DFT results

ZnGeAs2 (P-4m2) by HSE06+SOC → largest eigenvalue of the hole effective mass tensor 0.45 m₀, hole density-of-states effective mass 0.22 m₀, valence-band effective DOS at 300 K 2.5e+18 per cm³; vs experiment: ZnGeAs2 (chalcopyrite, I-42d): hole mass = 0.4 m_e